Computed values

PBEsol run on YSbO2F2 (space group P-4m2) finished: mean atomic volume = 13.4 Å3/atom
HSE06 run on AgTlSe (space group Pnma) finished: calculated band gap = 1.19 eV
HSE06 run on CdInSbSe (space group R3m), on the lattice of CdInAsSe finished: calculated band gap = 0.55 eV
HSE06 run on Ca4AsSbO (space group I4mm) finished: electron effective mass m* = 0.26 mₑ
HSE06 run on InScGe2O7 (space group C2) finished: calculated direct band gap = 4.769 eV
HSE06 run on BaSrPdGa (space group R3m) finished: mean density of states in a window of roughly ±0.2 eV centred on EF = 0.839 states/eV per atom, average electron speed at the Fermi level = 3.952 10⁵ m/s, polycrystalline shear modulus in the Voigt-Reuss-Hill approximation = 3.88 GPa, isotropic Young's modulus in the Voigt–Reuss–Hill (VRH) scheme = 10.88 GPa, elastic tensor component C11 = 35.95 GPa, elastic tensor component C12 = 28.44 GPa
PET-OMat-S (machine-learned potential) run on CaMgNb2B8 (space group Immm) finished: mean atomic volume = 10.1 Å3/atom
PET-OMat-S (machine-learned potential) run on Al4NP2As (space group P-4m2) finished: B0 = 91 GPa